Sn on Si's site in NbSi2 (space group P6222) (rich limits set by the pure elements or spontaneous vacancies, ignoring other compounds) was studied in optB86b-vdW on r2SCAN geometries (remark: not checked against measurements), where its Sn impurity formation energy in the Nb-rich limit, referenced to bulk Sn equals 0.65 eV and its Sn impurity formation energy in the Si-rich limit, referenced to bulk Sn equals 1.45 eV.
The Ta interstitial (Ta_i) in tungsten carbide (WC) (space group #187) was studied in RPBE on r2SCAN geometries (remark: not checked against measurements; it pushes an atom of W off its site), where its solution energy of Ta relative to bulk Ta equals 10.93 eV.
an extra Cd atom in amorphous Si3N4 (charge +1, Fermi level at mid-gap, mean over cells' lowest sites) was studied in PBEsol on r2SCAN geometries (remark: not checked against measurements; a learned potential made the glass; the guest binds to a flaw of the glass in some cells; charge or spin leaves the guest in some cells), where its solution energy relative to bulk Cd equals 1.82 eV and its solution energy with a gas-phase Cd atom as reference equals 0.62 eV.
A Zn-on-Nb substitution (ZnNb) in intermetallic NbAl3 (space group #139) (rich limits set by the pure elements or spontaneous vacancies, ignoring other compounds) was studied in PBEsol on r2SCAN geometries (remark: not checked against measurements), where its Zn impurity formation energy in the Nb-rich limit, referenced to bulk Zn equals 2.88 eV and its Zn impurity formation energy in the Al-rich limit, referenced to bulk Zn equals 1.18 eV.
Within r2SCAN on r2SCAN+rVV10 geometries, one triplet O2 molecule in amorphous TiSi2O6 network (at one cell's lowest site, centred 3.2 Å from the nearest atom of the undisturbed glass, closest contact O to Ti 2.95 Å) (remark: not checked against measurements; a learned potential made the glass; bonds of the glass change; the search can miss sites where the gas takes an electron or reacts) is found to have an incorporation energy E_inc (free-gas reference, negative means bound) of -0.10 eV.
A Ta-on-Si substitution (TaSi) in titanium silicide (TiSi2) (space group #63) (the lowest of the inequivalent sites) was studied in PBEsol on r2SCAN geometries (remark: not checked against measurements), where its defect formation energy of dissolved Ta, chemical potentials fixed by bulk Ta and bulk Si equals 1.41 eV.
One N2 molecule in amorphous GeO2 network (at one cell's lowest site, centred 3.41 Å from the nearest atom of the undisturbed glass, closest contact N to O 3.13 Å) was studied in r2SCAN+rVV10 (remark: not checked against measurements; a learned potential made the glass), where its incorporation energy E_inc (free-gas reference, negative means bound) equals -0.29 eV and its zero-point energy correction to the solution energy equals 0.02 eV.
A Pt-on-N substitution (PtN) in tantalum nitride (Ta2N) (space group #162) (the lowest of the inequivalent sites, rich limits set by the pure elements or spontaneous vacancies, ignoring other compounds) was studied in DFT (r2SCAN) (remark: not checked against measurements), where its Pt impurity formation energy in the Ta-rich limit, referenced to bulk Pt equals 4.23 eV and its Pt impurity formation energy in the N-rich limit, referenced to bulk Pt equals 7.31 eV.
Within r2SCAN+rVV10 on r2SCAN geometries, an Ga atom dissolved interstitially in amorphous LaAlO3 (charge +2, Fermi level at mid-gap, mean over cells' lowest sites) (remark: not checked against measurements; a learned potential made the glass; the glass settled further in some cells) is found to have a solution energy relative to bulk Ga of 0.80 eV and a solution energy with a gas-phase Ga atom as reference of -2.23 eV.
Within r2SCAN+rVV10 on r2SCAN geometries, an extra Be atom in fluorosilicate glass (SiOF) with 7% F (charge +2, Fermi level at mid-gap, mean over cells' lowest sites) (remark: not checked against measurements; the glass is a bond-switching model) is found to have a solution energy relative to bulk Be of 1.28 eV and a solution energy with a gas-phase Be atom as reference of -2.60 eV.
Within RPBE on r2SCAN geometries, interstitial Mn in ZrB2 (space group P6/mmm) (remark: not checked against measurements; may not be converged with the cell's size; it pushes an atom of B off its site) is found to have a solution energy of Mn relative to bulk Mn of 7.69 eV.
Within PBEsol on r2SCAN geometries, substitutional Ti (TiAg) in Ag (space group #225) (remark: not checked against measurements) is found to have a solution energy of Ti relative to bulk Ti of 0.16 eV.